Computed values

| Formula | Theory | Remark | Result |
|---|---|---|---|
| amorphous Ge20Te58Se22 | r2SCAN+rVV10 | a learned potential made the glass | density (d) 5.172 g/cm3; modulus of elasticity 18.9 GPa; average CN 2.50; average bond distance 2.611 Å; E_form -0.00157 eV/atom |
| glassy silver-tellurium-sulfur (12 at.% Ag, 71 at.% Te and 17 at.% S) | r2SCAN with HSE06's shift | a learned potential made the glass | refractive index at 1550 nm 4.984 |
| glassy Zn29.9In10.1Al6O54 | r2SCAN | a learned potential made the glass | DC dielectric constant 12.4 |
| glassy Si34.9Al4.3O29.8N31 | r2SCAN+rVV10 | a learned potential made the glass | density (d) 2.810 g/cm3; modulus of elasticity 164 GPa; average cation coordination number 4.00; average bond distance 1.708 Å; E_form -1.90 eV/atom |
| amorphous Si37Ta34Hf29 oxide | r2SCAN | a learned potential made the glass | DC dielectric constant 9.78 |
| glassy Si0.891C0.109:H (36 at.% H, density 1.835 g/cm³) | r2SCAN+rVV10 | a learned potential made the glass | modulus of elasticity 58.9 GPa; average CN 3.96; average bond distance 2.335 Å; E_form 0.114 eV/atom; scalar pressure -0.10 GPa |
| glassy Ta15.8Ti5.7Nb5.1Zr3.3O70.1 | r2SCAN+rVV10 | a learned potential made the glass | density (d) 6.261 g/cm3; modulus of elasticity 99.5 GPa; average cation coordination number 5.82; average bond distance 1.979 Å; E_form -3.11 eV/atom |
| glassy (Zr0.58Ti0.42)O2 | r2SCAN | a learned potential made the glass | DC dielectric constant 31.6 |
| amorphous Ge59Ga41 oxide | r2SCAN | a learned potential made the glass | DC dielectric constant 8.84 |
| amorphous Sb29Ge6Se65 | r2SCAN with HSE06's shift | a learned potential made the glass | refractive index at 1550 nm 3.126 |
| amorphous Si92La8 oxynitride with 65% N | r2SCAN with HSE06's shift | a learned potential made the glass | refractive index at 633 nm 1.912 |
| amorphous Sn44Si29In27 oxide | r2SCAN with HSE06's shift | a learned potential made the glass | calculated E_g (Tauc) 2.99 eV; refractive index at 633 nm 1.896 |